MACE-MPA-0+D3(BJ) (machine-learned potential) run on trigonal AlInN2 [P3m1, no. 156], substitutional silicon on the nitrogen site (next to 3 Al and 1 In), 1/18 substitution finished: substitution energy = 3.69 eV
DFT (PBEsol) run on monoclinic AlGa3O6 [Cm, no. 8], substitutional tin on the gallium site (site 3 of 3), 1/9 substitution finished: substitution energy = 2.92 eV
DFT (PBE) run on trigonal S [P3121, no. 152], substitutional bismuth, 1/27 substitution finished: substitution energy = 0.44 eV
DFT (PBEsol) run on PtS [P42/mmc], P substituting for S, under -0.75% of biaxial strain in the (001) plane, 1 in 16 finished: substitution energy = 0.59 eV
DFT (PBE) run on PtPdSi [F-43m], As substituting for Si, 1 in 8 finished: substitution energy = 1.60 eV
DFT (PBEsol) run on monoclinic ZrHfS4 [P21/m, no. 11], substitutional indium on the zirconium site, 1/4 substitution finished: substitution energy = 4.69 eV
revTPSS run on cubic InN [F-43m, no. 216], substitutional germanium on the nitrogen site, 1/16 substitution (remark: doubtful: it includes the strain energy of another functional's geometry) finished: substitution energy = 2.33 eV
DFT (PBEsol) run on cubic GaIn3As4 [P-43m, no. 215], substitutional lead on the gallium site, 1/4 substitution (remark: doubtful: it includes the strain energy of another functional's geometry) finished: substitution energy = 1.23 eV